Simulation summary

interstitial oxygen near the SiO2-on-Si0.5Ge0.5(001) interface, Si0.5Ge0.5 strained to Si, 0.8 Å from interface 2 inside Si0.5Ge0.5, charge-dependent bonding: 2 Si at 0, 2 Si at -2 / hybrid DFT (HSE06) (remark: one site in one model; a metastable level; the defect moves or rebonds away from this site; its depth differs with its charge; this method missed its lab check) / -1/-2 CTL relative to the Si0.5Ge0.5 VBM: 0.71 eV / distance below the Si0.5Ge0.5 CBM of the Fermi level at which charge states -1 and -2 have equal formation energy: 0.03 eV / thermodynamic transition level ε(-1/-2) relative to the valence band maximum of amorphous SiO2: 5.32 eV / Ec − E(-1/-2), amorphous SiO2: 2.15 eV